MACE-MPA-0 (machine-learned potential) gives WMo5N3 (P3m1) an elastic stiffness coefficient c44 of 67.59 GPa, a Poisson's ratio from the Hill-averaged bulk and shear moduli of 0.390, a polycrystalline longitudinal sound velocity of 6.274 km/s, an aggregate shear-wave velocity VS of 2.665 km/s and a θD^el of 393.2 K.
DFT (PBEsol) gives tetragonal TiCd2 (P4/nmm, No. 129) an elastic stiffness coefficient c44 of 27.41 GPa, a directionally averaged bare plasma frequency of 4.935 eV, an intraband plasma energy for polarisation parallel to the basal plane of 5.261 eV, a Drude ħω_p (c-axis component) of 4.208 eV, a (ρλ)_avg over directions of 14.24 10⁻¹⁶ Ω m² and a ρλ figure of merit for basal-plane transport of 13.05 10⁻¹⁶ Ω m².
PET-OMat-S (machine-learned potential) predicts that tetragonal Ni6AlAs (P4/mmm, No. 123) has an elastic stiffness coefficient c44 of 104.6 GPa, a Poisson's ratio from the Hill-averaged bulk and shear moduli of 0.297, a polycrystalline longitudinal sound velocity of 5.992 km/s, an aggregate shear-wave velocity VS of 3.218 km/s and a θD^el of 476.4 K.
SevenNet-l3i5 (machine-learned potential) predicts that trigonal MgNdCo2P2 (P-3m1, No. 164) has an elastic stiffness coefficient c44 of 63.22 GPa, a Poisson's ratio from the Hill-averaged bulk and shear moduli of 0.304, a polycrystalline longitudinal sound velocity of 5.479 km/s, an aggregate shear-wave velocity VS of 2.909 km/s and a θD^el of 390.1 K.
PET-OMat-S (machine-learned potential) predicts that hexagonal MgSrCu2 (P63/mmc, No. 194) has an elastic stiffness coefficient c44 of 11.14 GPa, a Poisson's ratio from the Hill-averaged bulk and shear moduli of 0.318, a polycrystalline longitudinal sound velocity of 3.655 km/s, an aggregate shear-wave velocity VS of 1.889 km/s and a θD^el of 221.0 K.
HSE06 hybrid DFT gives Mg3PBr3 (Pm-3m) an elastic stiffness coefficient c44 of 33.12 GPa, a Poisson's ratio from the Hill-averaged bulk and shear moduli of 0.228, a polycrystalline longitudinal sound velocity of 5.169 km/s, an aggregate shear-wave velocity VS of 3.070 km/s and a θD^el of 357.4 K.
PET-MAD-S 1.6 (machine-learned potential) gives Ga6PSb5 (P3m1) an elastic stiffness coefficient c44 of 27.76 GPa, a Poisson's ratio from the Hill-averaged bulk and shear moduli of 0.243, a calculated Vickers hardness (empirical relation) of 4.913 GPa, a polycrystalline longitudinal sound velocity of 4.237 km/s, an aggregate shear-wave velocity VS of 2.470 km/s and a θD^el of 270.4 K.
DFT (PBEsol) gives K2NaAg3Sb2 (R-3m) an elastic stiffness coefficient c44 of 7.08 GPa.
DFT (PBEsol) predicts that cubic Ca2AgSi (Fm-3m, No. 225) has an elastic stiffness coefficient c44 of 40.68 GPa, a directionally averaged bare plasma frequency of 4.220 eV, a (ρλ)_avg over directions of 16.01 10⁻¹⁶ Ω m² and a Poisson's ratio from the Hill-averaged bulk and shear moduli of 0.310.
EAM (force field) gives Co2PtNi (I4/mmm) an elastic stiffness coefficient c44 of 91.96 GPa, a Poisson's ratio from the Hill-averaged bulk and shear moduli of 0.366, a polycrystalline longitudinal sound velocity of 4.559 km/s, an aggregate shear-wave velocity VS of 2.098 km/s and a θD^el of 309.7 K.
PET-OMat-S+D3(BJ) (machine-learned potential) gives SbSeI (P63mc) an elastic stiffness coefficient c44 of 9.86 GPa and a Poisson's ratio from the Hill-averaged bulk and shear moduli of 0.278.
PET-OMat-S (machine-learned potential) predicts that Sr2Zn3 (P-3m1) has an elastic stiffness coefficient c44 of 7.62 GPa, a Poisson's ratio from the Hill-averaged bulk and shear moduli of 0.352, a polycrystalline longitudinal sound velocity of 2.949 km/s, an aggregate shear-wave velocity VS of 1.408 km/s and a θD^el of 151.3 K.
PET-MAD-S 1.6 (machine-learned potential) predicts that tetragonal RbCdAs (P4/nmm, No. 129) has an elastic stiffness coefficient c44 of 12.32 GPa, a Poisson's ratio from the Hill-averaged bulk and shear moduli of 0.245, a polycrystalline longitudinal sound velocity of 2.994 km/s, an aggregate shear-wave velocity VS of 1.740 km/s and a θD^el of 185.7 K.
HSE06 hybrid DFT predicts that tetragonal Fr2WOCl5 (I4mm, No. 107) has an elastic stiffness coefficient c44 of 5.50 GPa, a Poisson's ratio from the Hill-averaged bulk and shear moduli of 0.288, a polycrystalline longitudinal sound velocity of 1.791 km/s, an aggregate shear-wave velocity VS of 0.976 km/s and a θD^el of 101.3 K.
PET-MAD-S 1.6+D3(BJ) (machine-learned potential) gives CsNa2CuO2 (I4/mmm) an elastic stiffness coefficient c44 of 1.25 GPa and a Poisson's ratio from the Hill-averaged bulk and shear moduli of 0.405.
MACE-MPA-0 (machine-learned potential) gives trigonal K3Nb2BiO9 (P-3m1, No. 164) an elastic stiffness coefficient c44 of 104.2 GPa, a Poisson's ratio from the Hill-averaged bulk and shear moduli of 0.226, a polycrystalline longitudinal sound velocity of 6.944 km/s, an aggregate shear-wave velocity VS of 4.130 km/s and a θD^el of 564.2 K.